Calculated properties

compound, symmetry, functional, remark, hole mass (harmonic mean over directions) [m_e]
Na2CN2, C2/m, TASK, doubtful, 2.434